a single Pd adatom on Au(111) / DFT (PBEsol) (remark: the same calculation in r2SCAN+rVV10 missed its lab check on barriers) / hopping diffusion barrier in the easiest direction: 0.138 eV
CdF2(111), ligand transfer F* + SiHCl(CH3)2 → Cl* + SiHF(CH3)2, which hands Cl to a top Cd atom (originally bonded to 7 F), 1.50 nm² cell / ωB97M-V//r²SCAN+rVV10 (remark: not checked against measurements) / adsorption energy before reaction (negative if bound): -0.51 eV / reaction energy (from the separated reactants to the separated products): -1.15 eV / reaction energy (from the separated reactants to the adsorbed products, before desorption): -1.59 eV / desorption energy of the gaseous product: 0.44 eV
amorphous gallium zinc oxide with an atomic Ga:Zn ratio of 1:1, O atom (bonded to 2 Ga and 2 Zn; 3.35 Å from the defect) at an O vacancy (charge 0; the missing O was bonded to 2 Ga and 1 Zn; nearest metals Ga at 1.4 Å, Zn at 1.8 Å, Ga at 2.0 Å, Zn at 3.1 Å and Zn at 3.2 Å) / r2SCAN meta-GGA (remark: not checked against measurements; a learned potential made the glass; with the core hole its sign may differ) / initial-state O 1s binding-energy shift (relative to its element's mean in the defect-free film): -0.38 eV / initial-state O 1s binding-energy shift (relative to the same atom without the defect): -0.18 eV
amorphous In-Ga-Zn oxide (In:Ga:Zn = 2:1:1), O atom (neighbours Ga at 1.93 Å (which has 5 O), Zn at 1.98 Å (4 O), In at 2.25 Å (5 O), In at 2.37 Å (5 O); 2.55 Å from the defect) at an O vacancy (charge 0; the missing O was bonded to 1 In, 1 Ga and 1 Zn; nearest metals Ga at 1.4 Å, In at 1.8 Å, Zn at 2.0 Å, In at 3.6 Å and In at 3.8 Å), 1 eV broadening, energy scale calibrated to ZnO's measured peak / r²SCAN with a full core hole (remark: such values missed their lab check; a learned potential made the glass) / onset of the O K-edge absorption (where the cross-section reaches 0.25 Mb): 531.54 eV / centroid of the O K-edge absorption (over 528 to 548 eV): 538.54 eV / peak energy of the O K-edge absorption (1st of 4 peaks): 533.6 eV / peak energy of the O K-edge absorption (2nd of 4 peaks): 536.8 eV / peak energy of the O K-edge absorption (3rd of 4 peaks): 540.2 eV / peak energy of the O K-edge absorption (4th of 4 peaks): 543.6 eV
low quartz (silica), Zr_Si–Ga_Si complex, total spin moment of 2 μB in the +1 charge state and 1 μB in the 0 charge state, with a metastable structure in the 0 charge state / r2SCAN meta-GGA (remark: it has rearranged away from the named sites; the same atoms are lower as another defect; the carrier changes its orbital on the way; one vibration describes it poorly; one charge would lose its carrier to a band; from an extrapolated curve; such barriers missed their lab check, and real ones can be far lower) / Marcus capture barrier (hole capture at charge 0): 0.76 eV
reaction NbCp2* + H* → Nb(Cp)* + CpH* on Si-terminated NbSi2(10-12) / harmonic transition-state theory on optB88-vdW//rev-vdW-DF2 (remark: the same calculation in rev-vdW-DF2 missed its lab check on barriers; an adsorbate's ring lies on the surface, and has nearly left its metal; a lower path, on which other bonds change too, may exist; the barrier may be far too high, as the path may not begin at the reactant's lowest pose; the path's real top is probably higher; only an estimate, as no saddle converged) / log10 of the forward rate constant in s⁻¹ (200 °C, per site at unit coverages): -2.8 / log10 of the forward rate constant in s⁻¹ (300 °C, per site at unit coverages): 0.0 / log10 of the forward rate constant in s⁻¹ (400 °C, per site at unit coverages): 2.0
HfZrO4 in Pc, Al on Zr's site next to N on O's site, polar orthorhombic phase, Hf and Zr in alternate (001) planes, charge +1, spin 1/2, on the O site with 1 Hf and 2 Zr at a mean 2.11 Å, about C1 symmetry, nucleus: Hf with 6 O at 2.03 to 2.20 Å and 1 N at 2.34 Å, 2.34 Å from the atom with the most spin / PBEsol on HSE06 geometries / net spin on the atom (in its Voronoi cell): -0.007 electrons
V_O near an interface of the La-doped HfO2/SiO2/Si(001) stack, 4.8 Å into the amorphous HfO2 from interface 2, the first interface of SiO2 with HfO2, total charge 0, reaction: the O vacancy + H2 → 2 H on its cations / r²SCAN + transition-state theory with a kT/h prefactor (remark: one path at one site in one model; not checked against measurements) / log10 of the zero-point-corrected reverse rate per second (at 125 °C): -15.8 / log10 of the zero-point-corrected reverse rate per second (at 400 °C): -3.8
gaseous GeF(hmds), name: (bis(trimethylsilyl)amido)fluorogermanium / ωB97M-V without VV10//ωB97X-D3(BJ) / dipole moment: 2.32 D
vacancy-compensated Nd-doped Pca2₁ ZrO2, Nd on 6.25% of cation sites and vacancies on 1.56% of O sites, uniform cation-plane-crossing switching path through Pbcm (oxygen crosses), (001) film, ε_biax = -2%, one quasirandom Zr30Nd2O63 cell / HSE06 on r²SCAN+rVV10 geometries (remark: not checked against measurements) / switching barrier: 140.7 meV per formula unit
tetragonal strontium titanate, point defect Pd_Ti, total magnetization (μB): 0 for q = 0, 1 for q = -1 / HISS (remark: depends on the cell's size; may include a distortion of the host itself; such barriers missed their lab check, and real ones can be far lower) / Marcus capture barrier (electron capture at charge 0): 0.00 eV / classical capture barrier from the configuration-coordinate curves (hole capture at charge -1): 0.33 eV / Marcus capture barrier (hole capture at charge -1): 0.25 eV
hydroxylated monoclinic HfO2(001), with 7.6 bridging OH per nm², surface O atom (bonded to H and 2 Hf, and to Hf of the adsorbate; 0.2 Å above the adsorbate-free surface's top heavy atom) beside intact adsorbed HfCp(NMe2)3, coverage 0.95 per nm² / r²SCAN on r²SCAN+rVV10 geometries (remark: partly dissociated, with a bond stretched by over 18%; at best metastable, as a reacted form is lower) / Bader charge of O (ground state): -1.36 e / Bader charge of O (with the core hole, counting its charge): -0.85 e